{"compound": "Ta(110) (clean surface)", "system": "surface Ta atom (bonded to 10 Ta, and to O of the adsorbate; 0.1 Å above the adsorbate-free surface's top heavy atom; one of 3 alike) beside reacted N2O (split into N2 (on Ta) and O (on Ta)), surface coverage 0.81 nm⁻²", "method": "r²SCAN+rVV10", "remark": "other products may be lower", "length of the shortest tantalum–tantalum bond [Å]": 2.78, "longest Ta–Ta bond [Å]": 3.50, "distance from surface Ta to the bonded O atom of the adsorbate [Å]": 2.06}